{"compound": "IrAl (CsCl prototype), Σ5 (310)[001] symmetric tilt GB, Cl on Al site", "system": "solute coverage of one atom per 0.85 nm²", "method": "r²SCAN", "remark": "not checked against measurements", "Rice-Wang change in work of separation per solute atom, solute left in its as-cleaved position (negative if embrittling) [eV]": -2.83, "segregation-induced change in ideal work of fracture per unit area, solute staying at its as-cleaved site [J/m²]": -0.53, "E(solute at its as-cleaved free-surface site) − E(solute substituted in bulk IrAl) [eV]": -5.64}
{"compound": "B substituting for Si at the metastable form of the coincidence interface of C54 TiSi2(001) with N-terminated wurtzite AlN(000-1)", "system": "0.79 nm² per solute atom, 4:9 coincidence of surface unit cells, 0.1° in-plane rotation, strain in AlN of 2.5% and 1.9%, a-axis shortest and c-axis longest", "method": "r²SCAN", "remark": "this method missed its lab check; an idealized interface, with no sites tried inside the AlN; the clean interface may be only metastable; the conductor would break within itself first", "ΔW_sep per solute atom (Rice-Wang), solute on the TiSi2 fracture surface, negative for embrittlement [eV]": -0.27, "change in work of separation per unit area, solute on the TiSi2 fracture surface [J/m²]": -0.06}
{"compound": "boron at the coincidence-lattice interface of molybdenum (110) with the nitrogen-terminated (111) face of TiN", "system": "area per solute 0.98 nm², supercell with 14:13 surface cells, rotation angle 0.8°, in-plane strains in TiN of 0.2% and -2.7%", "method": "RPBE", "remark": "the same calculation in r2SCAN missed its lab check; an idealized interface, with no sites tried inside the TiN; the fracture surfaces are metastable", "ΔW_sep per solute atom (Rice-Wang), solute on the TiN fracture surface, negative for embrittlement [eV]": -2.28}
{"compound": "aluminum solute at the Σ11[1-10](332) symmetrical tilt grain boundary in face-centered cubic copper", "system": "solute coverage of one atom per 1.20 nm²", "method": "r²SCAN", "remark": "only its sign was checked against measurements", "Rice-Wang change in work of separation per solute atom, solute left in its as-cleaved position (negative if embrittling) [eV]": -0.04, "segregation-induced change in ideal work of fracture per unit area, solute staying at its as-cleaved site [J/m²]": -0.01}